Computed values

Within HSE06 on r2SCAN+rVV10 geometries, a rutile (100) TiO₂/SnO₂ SL (1/1 cation-layer stacking, stress-free) (remark: not checked against measurements) is found to have a relative energy vs. 0.5 rutile TiO₂ + 0.5 rutile SnO₂ of 51.0 meV per formula unit.